At the r²SCAN level, Mo₃Al intermetallic [Pm-3n] (Cr₃Si-type phase, under pure shear stress on (001) along [110]) shows a shear modulus (at small strain) of 112 GPa.
According to HSE06 ΔSCF on r2SCAN+rVV10 geometries, a C atom (in a molecule with no bond to the surface; bonded to N and 3 C; one of 2 alike) of intact adsorbed W(NtBu)2(NMe2)2 on α-cristobalite SiO₂ (101) with a trimethylsiloxy grafting density of 2.4 nm⁻² and a surface OH density of 2.4 nm⁻² (coverage = 0.61/nm2) (remark: its lab check passed, but had no case like this; one of several forms of this termination) has a core-level C 1s binding energy (from the vacuum level of the adsorbate-free surface, calibrated to one measured line) of 290.50 eV.
At the r2SCAN molecular dynamics level, the recoil ejection of Br from the surface of aluminum (110) (clean starting surface, added bromine coverage 8.9 nm⁻²) (kick along the outward normal to the Br atom, which has 1 Br-Al bond to the surface and is outermost, 0.90 nm² cell at 0 K, one trajectory after a recoil of 2.707 eV, the departing fragment being the kicked atoms with any ligands that hung on them, less any that have broken away) shows a rise of the departing fragment (at 22.74 fs) of 0.56 Å, a rise of the departing fragment (at 46.12 fs) of 1.04 Å, a rise of the departing fragment (at 81.18 fs) of 1.54 Å and a rise of the departing fragment (at 357.78 fs) of 2.01 Å.
At the LAK on r2SCAN geometries level, an O atom (bonded to 1 In and 3 Zn; 3.25 Å from the defect) (the higher in coupling of 2 such) at an O vacancy holding one H (charge +1; as H on metal; the missing O was bonded to 1 In and 3 Zn; nearest metals Zn at 2.0 Å, Zn at 2.1 Å, In at 2.4 Å, Zn at 2.8 Å and Zn at 3.4 Å) in amorphous In-Zn-O with In:Zn = 1:3 (remark: such values missed their lab check; a learned potential made the glass) shows a quadrupole coupling C_Q of ¹⁷O of 3.19 MHz.